Simulation summary

| Compound | Space group | Case | Method | Remark | Result | experimental value |
|---|---|---|---|---|---|---|
| La1 O3 | Cmcm | - | DFT (r2SCAN) | the magnetic order is undecided | magnetic moment 0.00 μB per atom | - |
| Ca1 N2 Ni1 Sn1 | Pm | - | DFT (r2SCAN) | - | formation energy -0.44 eV per atom | - |
| Ir2FeGa | Cmcm | double counting: fixed, kelvin: 600 | r2SCAN+DMFT at 600 K with a fixed double counting | - | magnetic ions' share of the states at the poorer edge of the gap by DMFT, taken as 0 if there is no gap or a wide band sets it 0.00 % | - |
| Ti8RuCu2Te | P-1 | - | HSE06+D3 | - | density 6.80 g/cm³ | - |
| F2 Mn1 | Fd3̄m | - | hybrid DFT (HSE06) | - | computed least direct gap 5.29 eV; density 1.60 g/cm³ | F2 Mn1 (P42/mnm): density = 3.98 g/cm³ (given as specific gravity); F2 Mn1 (rutile, P42/mnm): band gap = 9.0 eV |
| Li6 Mg1 Se4 | P4̄2m | - | hybrid DFT (HSE06) | - | computed band gap 3.81 eV | - |
| Co3 Mg3 Sc2 | P3̄m1 | - | DFT (r2SCAN) | the magnetic order is undecided | largest atomic moment 1.70 μB; magnetisation 0.27 T; size of the spin polarisation at Fermi level 27 %; lead of parallel spins over the best other order 2 meV per magnetic atom | - |
| Ge2SiP4 | C2/m | - | r2SCAN+rVV10 | - | magnetic moment 0.00 μB per atom | - |
| Ir1 Mg1 O6 Pb2 | C2/m | - | DFT (r2SCAN) | - | largest atomic moment 0.92 μB; magnetisation 0.00 T; lead of parallel spins over the best other order -113 meV per magnetic atom | - |
| antifluorite Ca₂Si | - | - | r2SCAN+rVV10 | - | volume 30.3 Å³ per atom | - |
| Cu1 La3 N1 O4 | C2/m | - | DFT (r2SCAN) | - | computed band gap 0.83 eV | - |
| Ba4 Co1 Fe1 N4 | Cm | - | DFT (r2SCAN) | - | density 5.76 g/cm³; energy above competing phases 78 meV/atom; cohesive energy 4.28 eV/atom | - |